Computed values

Task: estimate the transition-state theory on RPBE//r²SCAN+rVV10 result for the reaction O-H* + Al(OiPr)3 → O-Al(OiPr)2* + iPrOH (first ligand exchange) on α-cristobalite SiO2(101) with 4.9 single silanols per nm² (1.63 nm² cell) (remark: r2SCAN+rVV10 missed its lab check on barriers).
Answer: lg(k/s⁻¹) for passage over the barrier from the adsorbed state at 100 °C 10.9, lg(k/s⁻¹) for passage over the barrier from the adsorbed state at 200 °C 11.3, lg(k/s⁻¹) for passage over the barrier from the adsorbed state at 300 °C 11.5 and lg(k/s⁻¹) for passage over the barrier from the adsorbed state at 400 °C 11.6